Computed values

crystal	method	Debye temperature (elastic) [K]
cotunnite-type lead bromide	DFT-PBEsol	112.4